orthorhombic IrGe(001) contact on hexagonal magnesium telluride (112̄0) / r²SCAN+rVV10 with HSE06 band edges (remark: this method failed a lab check: a barrier's change between two metals on one substrate) / n-type SBH 1.85 eV / p-type SBH 1.26 eV
orthorhombic YGe₃(021) grown on orthorhombic molybdenum trioxide (100) / r²SCAN+rVV10 (remark: this method failed a lab check: work of separation) / work of separation W_sep 0.926 J m-2